{"compound": "imiterite (Ag2HgS2)", "space_group": "P21/c", "system": "(010) facet, 15.7 Å thin film", "method": "HSE12s", "computed lowest direct band-gap energy E_dir [eV]": 1.656}
{"compound": "monoclinic Al2 Pd8 Sb1", "space_group": "C2/m", "system": "(100) facet, 13.2 Å thin film", "method": "GGA-PBEsol", "average DOS within approximately ±0.2 eV of the Fermi level [states/eV per atom]": 0.418}
{"compound": "tetragonal La2 Mn1 Pt4 Si3", "space_group": "P-4m2", "method": "BEEF-vdW", "remark": "not the ground state", "average DOS within approximately ±0.4 eV of the Fermi level [states/eV per atom]": 0.644, "DOS spin polarization near EF [%]": -8.31, "maximum atom-resolved spin moment [μ_B]": 3.635}
{"compound": "tetragonal Cu4 Hf1 Zn4", "space_group": "I4/mmm", "method": "GGA-PBEsol", "average DOS within approximately ±0.2 eV of the Fermi level [states/eV per atom]": 0.313}
{"compound": "tetragonal Al1 Cu1 Ir1 Ru1", "space_group": "P4mm", "system": "(110) facet, 8.1 Å thin film", "method": "HSE", "remark": "doubtful: it includes the strain energy of another functional's geometry", "specific surface energy [J/m^2]": 2.2}
{"compound": "trigonal I2 Mg2 Se1", "space_group": "P-3m1", "system": "isolated sheet, 3-layer stack", "method": "optB86b-vdW", "conduction band minimum below the vacuum level [eV]": 3.7}
{"compound": "Mo2Mn3Co", "space_group": "R-3m", "method": "GGA-PBEsol", "second-order elastic constant C33 [GPa]": 512.1, "second-order elastic constant C44 [GPa]": 137.0, "Poisson's ratio (Voigt–Reuss–Hill average)": 0.295, "longitudinal sound speed in the polycrystalline material [km s⁻¹]": 7.175, "vt (polycrystal) [km s⁻¹]": 3.867, "elastic Debye temperature θD [K]": 563.6}
{"compound": "tetragonal Lu1 Pb2", "space_group": "I4/mmm", "method": "HISS", "average DOS within approximately ±0.2 eV of the Fermi level [states/eV per atom]": 0.667, "mean magnitude of the group velocity on the Fermi surface [10⁵ m/s]": 8.558}
{"compound": "P1 S3 Zn1", "system": "zinc-site cadmium in a sheet, 1/6 substitution", "method": "GGA-PBEsol", "computed largest spacing between adjacent energy levels near the Fermi level [eV]": 2.590, "computed electronic gap between occupied and empty levels [eV]": 2.590}
{"compound": "orthorhombic Co3 Mn1 Ni1 Pt4", "space_group": "Imm2", "method": "SevenNet-0 (machine-learned potential)", "vt (polycrystal) [km s⁻¹]": 1.900, "elastic Debye temperature θD [K]": 268.7}
{"compound": "rhombohedral Ni3 Ta1", "space_group": "R-3m", "method": "GGA-PBEsol", "average DOS within approximately ±0.4 eV of the Fermi level [states/eV per atom]": 0.681}
{"compound": "trigonal Ba1 Co1 O6 Os1", "space_group": "P312", "method": "GGA-PBEsol", "remark": "doubtful: the gap is so narrow that the bands may be inverted", "harmonic average of the effective mass of holes over crystal directions [m₀]": 6.131}
{"compound": "Cu11Sb3", "space_group": "Pm", "system": "neutral Sb-on-Cu antisite (site 1 of 11), 28-atom cell, Cu-rich", "method": "MACE-MPA-0 (machine-learned potential)", "defect formation energy [eV]": 1.4}
{"compound": "tetragonal Al1 Ir2 Mo1", "space_group": "P4/mmm", "method": "MS-PBEl", "computed band gap [eV]": 0.0}
{"compound": "VP4", "space_group": "C2/c", "system": "(001) surface, 8.1 Å film", "method": "r²SCAN+rVV10", "remark": "doubtful: it includes the strain energy of another functional's geometry", "specific surface energy [J/m^2]": 1.2}
{"compound": "hexagonal As3 Ga3 Ti10", "space_group": "P-62m", "system": "titanium-site niobium (next to 2 As, 3 Ga and 10 Ti), 1/20 substitution", "method": "r²SCAN+rVV10", "average DOS within approximately ±0.4 eV of the Fermi level [states/eV per atom]": 0.701}